Simulation summary

When Zn₂Ge₃O₈ (space group P4₃32) is calculated with r²SCAN, the magnetic moment is 0.0 Bohr magnetons per atom.
When CaAs₂P (space group P-1) is calculated with r²SCAN+rVV10, the magnetic moment is 0.0 Bohr magnetons per atom.
When Zr3In (space group Pm-3m) is calculated with revTPSS, the magnetic moment is 0.0 Bohr magnetons per atom.
When MnSb2Se4 (space group C2/m) is calculated with r²SCAN+rVV10, the magnetic moment is 0.0 Bohr magnetons per atom.
When Mg₃NF₃ (space group Pm-3m) is calculated with r²SCAN, the magnetic moment is 0.0 Bohr magnetons per atom.
We ran r²SCAN on ZnCa₄O₅ (space group I4/m) and found that its magnetic moment is 0.0 Bohr magnetons per atom.
We ran r²SCAN on InZnBa₃ (space group Cmcm) and found that its magnetic moment is 0.0 Bohr magnetons per atom.
We ran r²SCAN on Ca3CdO4 (space group Pmmn) and found that its magnetic moment is 0.0 Bohr magnetons per atom.
We ran rev-vdW-DF2 on Sb₄AsSe₇ (space group P-3m1) and found that its magnetic moment is 0.0 Bohr magnetons per atom.
When RhPSe (space group P2₁3) is calculated with r²SCAN+rVV10, the magnetic moment is 0.0 Bohr magnetons per atom.
We ran r²SCAN on Nb₄Sr₅O₁₅ (space group P-3c1) and found that its magnetic moment is 0.0 Bohr magnetons per atom.
When WGe₂ (space group I4/mmm) is calculated with r²SCAN, the magnetic moment is 0.0 Bohr magnetons per atom.
When MgTeO₃ (space group Pbca) is calculated with r²SCAN, the magnetic moment is 0.0 Bohr magnetons per atom.
When CaCd2As2 (space group P-3m1) is calculated with r²SCAN, the magnetic moment is 0.0 Bohr magnetons per atom.
We ran r²SCAN on chalcopyrite CaGeN₂ and found that its magnetic moment is 0.0 Bohr magnetons per atom.
When V₅Rb₃O₁₄ (space group P31m) is calculated with r²SCAN+rVV10, the magnetic moment is 0.0 Bohr magnetons per atom.
We ran r²SCAN on Mn₆ErGe₆ (space group P6/mmm) (remark: 4f moments left out) and found that its magnetic moment is 0.0 Bohr magnetons per atom.
We ran r²SCAN on Ti₂BaAs₂O (space group P4/mmm) and found that its magnetic moment is 0.0 Bohr magnetons per atom.
When Zn3GaO4 (space group I-42m) is calculated with r²SCAN, the magnetic moment is 0.0 Bohr magnetons per atom.
When Bi₂Au (space group I4/mmm) is calculated with r²SCAN+rVV10, the magnetic moment is 0.0 Bohr magnetons per atom.
We ran r²SCAN on Nb₂Ce₅O₁₂ (space group C2/m) (remark: the magnetic order is undecided) and found that its magnetic moment is 0.2 Bohr magnetons per atom.
When Mo₂W₃Nb (space group Imma) is calculated with r²SCAN, the magnetic moment is 0.0 Bohr magnetons per atom.
When W₂Y₂O₇ (space group I4₁/a) is calculated with r²SCAN+U, the magnetic moment is 0.4 Bohr magnetons per atom.
When LaPbCsF₆ (space group Imm2) is calculated with r²SCAN, the magnetic moment is 0.0 Bohr magnetons per atom.